Calculated properties

RPBE on rescaled r2SCAN geometries run on RhSi (rhodium monosilicide) (#62), V_Rh–Ar complex (remark: not checked against measurements; the small cell strains the interstitial, raising its energy) finished: log₁₀ cv for 50% Ar trapping at 100 °C (cv in vacancies per host atom) = -47.4, log₁₀ cv for 50% Ar trapping at 400 °C (cv in vacancies per host atom) = -26.5, log₁₀ cv for 50% Ar trapping at 800 °C (cv in vacancies per host atom) = -16.7